r²SCAN+rVV10 run on isolated TiO2(101) slab of 6 cation layers cleaved from bulk anatase (I41/amd), 2×1 cell, bare, 2 Nd_Ti + 1 V_O per 39 Å² cell, dopants in the second cation layer (remark: this method missed its lab check; includes a move of the O vacancy to the surface) finished: E_seg relative to the middle of the film (negative means favorable) = -0.162 eV per Nd